First-principles data

According to HSE06 hybrid DFT, SrIrO3 in Cmcm has a calculated Eg (direct) of 0.76 eV.
According to r2SCAN meta-GGA, CaY2AgAu2Al3 in Amm2 has an unscreened free-carrier plasma energy ħω_p of 4.10 eV, a smallest principal Drude plasma energy ħω_p of 3.70 eV, a lowest plasmon frequency of 13.11 eV, a plasmonic quality factor −ε1/ε2 at 633 nm of 0.21, a solar absorptance of an opaque sample of 40 % and a fraction of daylight transmitted by a 10-nm-thick film of 27 %.
At the r2SCAN+rVV10 level, Ba2MgIn2Bi4 in C2/m shows an absorption cross section per particle volume (C_abs/V) for a small sphere immersed in water, 400 to 700 nm of 12 μm²/μm³ and an absorption cross section per particle volume (C_abs/V) for a small sphere immersed in water, 700 to 1350 nm of 6.6 μm²/μm³.
At the r2SCAN meta-GGA level, Sr2Au4AlGe3 in P-4m2 shows an interband ε2 at 0.5 eV of 38, an interband ε2 at 0.75 eV of 41, an interband ε2 at 1 eV of 25, an interband ε2 at 1.25 eV of 17, an interband ε2 at 1.5 eV of 16 and an interband ε2 at 2 eV of 13.
According to r2SCAN meta-GGA, CaPd3Cu2 in P6/mmm has an ε′(633 nm) of -7.8 and an imaginary part of the dielectric constant at a wavelength of 633 nm of 21.
According to r2SCAN meta-GGA, Y3Ni2Rh2Si4 in Immm has an interband ε2 at 3 eV of 9.2 and an interband ε2 at 5 eV of 8.5.
At the r2SCAN meta-GGA level, La2IrCu in Amm2 shows a V/N of 24.4 Å^3/atom.
According to r2SCAN meta-GGA, CoSi64 in P-43m has a net spin moment of 0.02 μ_B/atom.